RPBE predicts that Mn substituting for Si at the (112)[1-10] symmetric tilt grain boundary in C11b MoSi2 (1.22 solute atoms per nm²) (remark: not checked against measurements) has a segregation energy from the same sort of site in bulk MoSi2 (negative if bound) (most stable site) of -0.74 eV.